First-principles data

According to DFT-PBEsol, the band of the bend of OH bonded to Si (mixed with the Si-O stretch of OH bonded to Si; motion of the slab's own bonds; the 3rd highest in wavenumber of 3 such; 2 modes per cell) at the reacting site before the step Zr-O-H* + HfCl4 → Zr-O-HfCl3* + HCl (earlier: ZrCl4 binds at O-H and loses Cl as HCl, then H2O replaces the grafted group's Cl with OH, releasing HCl (three times)) on hydroxylated α-cristobalite SiO2(101) (single silanols, 4.9 OH/nm²) (1.6 nm² per periodic cell) (remark: such values missed their lab check in r2SCAN+rVV10) has a harmonic band position averaged over modes with intensities as weights of 879 1/cm.